First-principles data

According to r²SCAN+rVV10, a-GeSiTeSe (atomic ratio Ge:Si:Te:Se = 50:14:15:21) (remark: a learned potential made the glass) has a harmonic phonon specific heat at 100 K of 0.210 J/g·K, a harmonic phonon specific heat at 150 K of 0.257 J/g·K, a harmonic phonon specific heat at 200 K of 0.282 J/g·K, a harmonic phonon specific heat at 250 K of 0.297 J/g·K, a harmonic phonon specific heat at 300 K of 0.305 J/g·K and a harmonic phonon specific heat at 400 K of 0.315 J/g·K. According to r²SCAN+rVV10, a-In–Sn–Ga–O (15.3 at.% In, 13.4 at.% Sn, 8.6 at.% Ga and 62.7 at.% O) (remark: a learned potential made the glass) has a mass density (ρ) of 6.43 g/cm³. According to a learned potential, amorphous Si60Mg40 oxide has a mass density (ρ) of 2.514 g/cm³, an atom density of 75.443 atoms/nm³ and an average cation coordination number of 4.279. At the r2SCAN meta-GGA level, a Ti interstitial defect (Ti_{i}) in a-Ta2O5 (avg. over sites) (remark: the same calculation in HSE06 failed its lab check; a learned potential made the glass) shows a trap level Et − Ev (4+/3+) of 2.46 eV, a trap level Et − Ev (3+/2+) of 3.00 eV, a trap level Et − Ev (2+/+) of 3.25 eV, a trap level Et − Ev (+/0) of 3.66 eV and a trap level Et − Ev (3+/+) of 3.13 eV. According to r²SCAN+rVV10, a-Si–Al–O–N (21.9 at.% Si, 18.6 at.% Al, 35.1 at.% O and 24.4 at.% N) (remark: a learned potential made the glass) has an average Born effective charge of Al of 2.76 e, an average Born effective charge of N of -2.23 e, an average Born effective charge of O of -1.89 e and an average Born effective charge of Si of 3.17 e. According to r²SCAN+rVV10, a-GeTeS (atomic ratio Ge:Te:S = 36:14:50) (remark: a learned potential made the glass) has a harmonic phonon specific heat at 100 K of 0.237 J/g·K, a harmonic phonon specific heat at 150 K of 0.301 J/g·K, a harmonic phonon specific heat at 200 K of 0.339 J/g·K, a harmonic phonon specific heat at 250 K of 0.362 J/g·K, a harmonic phonon specific heat at 300 K of 0.376 J/g·K and a harmonic phonon specific heat at 400 K of 0.392 J/g·K. According to r²SCAN+rVV10, a-In–Si–Sn–O (22.6 at.% In, 10.4 at.% Si, 4.1 at.% Sn and 62.9 at.% O) (remark: a learned potential made the glass; this method failed its lab check; its conductivities tend to be low) has a thermal conductivity at 600 K from Allen-Feldman theory of 0.715 W/(m·K). According to r²SCAN+rVV10, a-Si–B–O–N (32.5 at.% Si, 4.9 at.% B, 43.2 at.% O and 19.4 at.% N) (remark: a learned potential made the glass; the cells have voids) has a harmonic phonon specific heat at 500 K of 0.991 J/g·K and a harmonic phonon specific heat at 600 K of 1.06 J/g·K.